DFT results

We ran DFT (r2SCAN) on TmCr4Al8 (I4/mmm) and found that its plasma frequency anisotropy ωp,mid/ωp,max along the principal axes is 1, its planar-surface αs is 45 %, its light transmittance τv of a layer of thickness 200 nm under daylight illumination is 0.00 %, its quasi-static Q_LSPR (−ε1/ε2) at 555 nm is 0.00, its reflectance at 555 nm is 51 % and its polarization-dependent reflectance difference (555 nm) is 2 points.
We ran DFT (r2SCAN) on Sc4O (Cmce) and found that its plasma frequency anisotropy ωp,mid/ωp,max along the principal axes is 0.86, its planar-surface αs is 51 %, its light transmittance τv of a layer of thickness 10 nm under daylight illumination is 34 %, its quasi-static Q_LSPR (−ε1/ε2) at 633 nm is 0.00, its reflectance at 633 nm is 49 % and its polarization-dependent reflectance difference (633 nm) is 5 points.
When ScIrGe (Pnma) is calculated with DFT (r2SCAN), the plasma frequency anisotropy ωp,mid/ωp,max along the principal axes is 0.91, the planar-surface αs is 52 %, the light transmittance τv of a layer of thickness 10 nm under daylight illumination is 25 %, the quasi-static Q_LSPR (−ε1/ε2) at 633 nm is 0.00, the reflectance at 633 nm is 47 % and the polarization-dependent reflectance difference (633 nm) is 5 points.
When hexagonal Y10Sn3Te3 (P-62m) is calculated with DFT (r2SCAN), the plasma frequency anisotropy ωp,mid/ωp,max along the principal axes is 0.69, the planar-surface αs is 53 %, the light transmittance τv of a layer of thickness 200 nm under daylight illumination is 0.00 %, the quasi-static Q_LSPR (−ε1/ε2) at 555 nm is 0.00, the reflectance at 555 nm is 44 % and the polarization-dependent reflectance difference (555 nm) is 1 points.
When T2-phase Ta5GeB2 is calculated with DFT (r2SCAN), the plasma frequency anisotropy ωp,mid/ωp,max along the principal axes is 1, the planar-surface αs is 46 %, the light transmittance τv of a layer of thickness 10 nm under daylight illumination is 24 %, the quasi-static Q_LSPR (−ε1/ε2) at 350 nm is 0.00, the reflectance at 350 nm is 43 % and the polarization-dependent reflectance difference (350 nm) is 0 points.
When orthorhombic LuSi2 (Cmcm) is calculated with DFT (r2SCAN), the plasma frequency anisotropy ωp,mid/ωp,max along the principal axes is 0.96, the planar-surface αs is 42 %, the light transmittance τv of a layer of thickness 10 nm under daylight illumination is 30.7 %, the quasi-static Q_LSPR (−ε1/ε2) at 555 nm is 0.00, the reflectance at 555 nm is 48 % and the polarization-dependent reflectance difference (555 nm) is 7 points.
We ran DFT (r2SCAN) on orthorhombic Pd5Al2 (Ibam) and found that its plasma frequency anisotropy ωp,mid/ωp,max along the principal axes is 0.99, its planar-surface αs is 36 %, its light transmittance τv of a layer of thickness 10 nm under daylight illumination is 27 %, its quasi-static Q_LSPR (−ε1/ε2) at 633 nm is 0.29, its reflectance at 633 nm is 57 % and its polarization-dependent reflectance difference (633 nm) is 12 points.
When Hf4ZrC4 (I4/m) is calculated with DFT (r2SCAN), the plasma frequency anisotropy ωp,mid/ωp,max along the principal axes is 1, the planar-surface αs is 52 %, the light transmittance τv of a layer of thickness 200 nm under daylight illumination is 0.00 %, the quasi-static Q_LSPR (−ε1/ε2) at 555 nm is 0.00, the reflectance at 555 nm is 47 % and the polarization-dependent reflectance difference (555 nm) is 9 points.
We ran DFT (r2SCAN) on ScZr3 (P63/mmc) and found that its plasma frequency anisotropy ωp,mid/ωp,max along the principal axes is 0.94, its planar-surface αs is 39 %, its light transmittance τv of a layer of thickness 10 nm under daylight illumination is 17 %, its quasi-static Q_LSPR (−ε1/ε2) at 633 nm is 0.00, its reflectance at 633 nm is 58 % and its polarization-dependent reflectance difference (633 nm) is 7 points.
When rhombohedral Ni3TeSe (R3) is calculated with r2SCAN+rVV10, the plasma frequency anisotropy ωp,mid/ωp,max along the principal axes is 1, the planar-surface αs is 39 %, the light transmittance τv of a layer of thickness 10 nm under daylight illumination is 31 %, the quasi-static Q_LSPR (−ε1/ε2) at 633 nm is 0.40, the reflectance at 633 nm is 59 % and the polarization-dependent reflectance difference (633 nm) is 2 points.
When tetragonal Ta2NbAu2 (I4/mmm) is calculated with DFT (r2SCAN), the plasma frequency anisotropy ωp,mid/ωp,max along the principal axes is 1, the planar-surface αs is 45 %, the light transmittance τv of a layer of thickness 10 nm under daylight illumination is 19 %, the quasi-static Q_LSPR (−ε1/ε2) at 633 nm is 0.00, the reflectance at 633 nm is 51 % and the polarization-dependent reflectance difference (633 nm) is 1 points.
We ran DFT (r2SCAN) on Pr4SnTe3 (I4/mmm) and found that its plasma frequency anisotropy ωp,mid/ωp,max along the principal axes is 1, its planar-surface αs is 59 %, its light transmittance τv of a layer of thickness 10 nm under daylight illumination is 45 %, its quasi-static Q_LSPR (−ε1/ε2) at 633 nm is 0.00, its reflectance at 633 nm is 32 % and its polarization-dependent reflectance difference (633 nm) is 4 points.
When orthorhombic Ca3ZnAl (Cmcm) is calculated with DFT (r2SCAN), the plasma frequency anisotropy ωp,mid/ωp,max along the principal axes is 0.99, the planar-surface αs is 34 %, the quasi-static Q_LSPR (−ε1/ε2) at 1550 nm is 0.83, the reflectance at 1550 nm is 78 % and the polarization-dependent reflectance difference (1550 nm) is 5 points.
We ran r2SCAN+rVV10 on rhombohedral Ho5TeS4 (R-3m) and found that its plasma frequency anisotropy ωp,mid/ωp,max along the principal axes is 1 and its planar-surface αs is 31 %.
We ran r2SCAN+rVV10 on InSnSb (P3m1) and found that its plasma frequency anisotropy ωp,mid/ωp,max along the principal axes is 0.94, its planar-surface αs is 21 %, its light transmittance τv of a layer of thickness 200 nm under daylight illumination is 0.00 %, its quasi-static Q_LSPR (−ε1/ε2) at 555 nm is 1.11, its reflectance at 555 nm is 78 % and its polarization-dependent reflectance difference (555 nm) is 1 points.
When tetragonal ScIn (P4/mmm) is calculated with DFT (r2SCAN), the plasma frequency anisotropy ωp,mid/ωp,max along the principal axes is 1, the planar-surface αs is 47 %, the light transmittance τv of a layer of thickness 10 nm under daylight illumination is 26 %, the quasi-static Q_LSPR (−ε1/ε2) at 300 nm is 0.00, the reflectance at 300 nm is 42 % and the polarization-dependent reflectance difference (300 nm) is 5 points.
When cubic Zr3Zn2O (P4_132) is calculated with DFT (r2SCAN), the plasma frequency anisotropy ωp,mid/ωp,max along the principal axes is 1, the planar-surface αs is 44 %, the light transmittance τv of a layer of thickness 200 nm under daylight illumination is 0.00 %, the quasi-static Q_LSPR (−ε1/ε2) at 555 nm is 0.10, the reflectance at 555 nm is 52 % and the polarization-dependent reflectance difference (555 nm) is 0 points.
We ran r2SCAN+rVV10 on trigonal Bi4InSe7 (P-3m1) and found that its plasma frequency anisotropy ωp,mid/ωp,max along the principal axes is 1, its planar-surface αs is 53 %, its light transmittance τv of a layer of thickness 10 nm under daylight illumination is 22 %, its quasi-static Q_LSPR (−ε1/ε2) at 633 nm is 0.00, its reflectance at 633 nm is 44 % and its polarization-dependent reflectance difference (633 nm) is 3 points.
When tetragonal La4Sb2Te (I-42d) is calculated with r2SCAN+rVV10, the plasma frequency anisotropy ωp,mid/ωp,max along the principal axes is 0.94, the planar-surface αs is 53 %, the light transmittance τv of a layer of thickness 10 nm under daylight illumination is 58 %, the quasi-static Q_LSPR (−ε1/ε2) at 633 nm is 0.00, the reflectance at 633 nm is 27 % and the polarization-dependent reflectance difference (633 nm) is 3 points.
When tetragonal Cr2VO6 (P4_2/mnm) is calculated with DFT (r2SCAN) (remark: only rough, in a semimetal), the plasma frequency anisotropy ωp,mid/ωp,max along the principal axes is 1.
We ran DFT (r2SCAN) on orthorhombic Y3Ge7 (Cmmm) and found that its plasma frequency anisotropy ωp,mid/ωp,max along the principal axes is 0.92, its planar-surface αs is 33 %, its light transmittance τv of a layer of thickness 10 nm under daylight illumination is 21.2 %, its quasi-static Q_LSPR (−ε1/ε2) at 555 nm is 0.36, its reflectance at 555 nm is 62 % and its polarization-dependent reflectance difference (555 nm) is 13 points.
When tetragonal TaMo2 (I4/mmm) is calculated with DFT (r2SCAN), the plasma frequency anisotropy ωp,mid/ωp,max along the principal axes is 1, the planar-surface αs is 36 %, the light transmittance τv of a layer of thickness 10 nm under daylight illumination is 18 %, the quasi-static Q_LSPR (−ε1/ε2) at 633 nm is 0.01, the reflectance at 633 nm is 57 % and the polarization-dependent reflectance difference (633 nm) is 2 points.
When tetragonal Ru5Rh4 (I4/mmm) is calculated with r2SCAN+rVV10, the plasma frequency anisotropy ωp,mid/ωp,max along the principal axes is 0.86, the planar-surface αs is 18 %, the light transmittance τv of a layer of thickness 10 nm under daylight illumination is 7 %, the quasi-static Q_LSPR (−ε1/ε2) at 1550 nm is 1.18, the reflectance at 1550 nm is 91 % and the polarization-dependent reflectance difference (1550 nm) is 1 points.
When orthorhombic Ca3Ni3Al (Cmcm) is calculated with DFT (r2SCAN), the plasma frequency anisotropy ωp,mid/ωp,max along the principal axes is 0.72, the planar-surface αs is 40 %, the light transmittance τv of a layer of thickness 10 nm under daylight illumination is 33 %, the quasi-static Q_LSPR (−ε1/ε2) at 633 nm is 0.33, the reflectance at 633 nm is 55 % and the polarization-dependent reflectance difference (633 nm) is 11 points.
We ran DFT (r2SCAN) on Rh2ZrSi (Cmcm) and found that its plasma frequency anisotropy ωp,mid/ωp,max along the principal axes is 0.68, its planar-surface αs is 44 %, its light transmittance τv of a layer of thickness 10 nm under daylight illumination is 19 %, its quasi-static Q_LSPR (−ε1/ε2) at 633 nm is 0.00, its reflectance at 633 nm is 55 % and its polarization-dependent reflectance difference (633 nm) is 6 points.
When orthorhombic Sc3AlSi2 (Immm) is calculated with DFT (r2SCAN), the plasma frequency anisotropy ωp,mid/ωp,max along the principal axes is 0.69, the planar-surface αs is 50 %, the light transmittance τv of a layer of thickness 10 nm under daylight illumination is 32 %, the quasi-static Q_LSPR (−ε1/ε2) at 633 nm is 0.00, the reflectance at 633 nm is 48 % and the polarization-dependent reflectance difference (633 nm) is 13 points.
We ran r2SCAN+rVV10 on tetragonal ScTiSn (P4/nmm) and found that its plasma frequency anisotropy ωp,mid/ωp,max along the principal axes is 1, its planar-surface αs is 49 %, its light transmittance τv of a layer of thickness 10 nm under daylight illumination is 23 %, its quasi-static Q_LSPR (−ε1/ε2) at 633 nm is 0.00, its reflectance at 633 nm is 52 % and its polarization-dependent reflectance difference (633 nm) is 8 points.
When MgTi4O8 (F-43m) is calculated with DFT (r2SCAN), the plasma frequency anisotropy ωp,mid/ωp,max along the principal axes is 1, the planar-surface αs is 76 %, the light transmittance τv of a layer of thickness 10 nm under daylight illumination is 97 %, the quasi-static Q_LSPR (−ε1/ε2) at 633 nm is 0.00, the reflectance at 633 nm is 3 % and the avg. imaginary dielectric constant from band-to-band transitions (800–2500 nm) is 10.4.
We ran DFT (r2SCAN) on tetragonal Ti5NbMn4 (P4/mmm) and found that its plasma frequency anisotropy ωp,mid/ωp,max along the principal axes is 1, its planar-surface αs is 41 %, its light transmittance τv of a layer of thickness 10 nm under daylight illumination is 23 %, its quasi-static Q_LSPR (−ε1/ε2) at 633 nm is 0.00, its reflectance at 633 nm is 52 % and its polarization-dependent reflectance difference (633 nm) is 2 points.
When orthorhombic Cs3Au6Tl5 (Immm) is calculated with DFT (r2SCAN), the plasma frequency anisotropy ωp,mid/ωp,max along the principal axes is 0.67, the planar-surface αs is 47 %, the light transmittance τv of a layer of thickness 10 nm under daylight illumination is 28 %, the quasi-static Q_LSPR (−ε1/ε2) at 633 nm is 0.00, the reflectance at 633 nm is 52 % and the polarization-dependent reflectance difference (633 nm) is 12 points.
We ran DFT (r2SCAN) on orthorhombic ZrMoAl (Cmcm) and found that its plasma frequency anisotropy ωp,mid/ωp,max along the principal axes is 0.97, its planar-surface αs is 38 %, its light transmittance τv of a layer of thickness 10 nm under daylight illumination is 20 %, its quasi-static Q_LSPR (−ε1/ε2) at 633 nm is 0.25, its reflectance at 633 nm is 62 % and its polarization-dependent reflectance difference (633 nm) is 8 points.
When epsilon1-Cu3Ge (Pmmn) is calculated with DFT (r2SCAN), the plasma frequency anisotropy ωp,mid/ωp,max along the principal axes is 0.91, the planar-surface αs is 32 %, the light transmittance τv of a layer of thickness 10 nm under daylight illumination is 24 %, the quasi-static Q_LSPR (−ε1/ε2) at 633 nm is 0.06, the reflectance at 633 nm is 50 % and the polarization-dependent reflectance difference (633 nm) is 16 points.